Simulation summary

At the HSE12s level, LiBa2Sr2B3N6 in Fmmm (remark: doubtful: it includes the strain energy of another functional's geometry) shows an energy of mixing from LiSr4B3N6 and LiBa4B3N6 in the Im-3m structure of -0.406 meV/atom.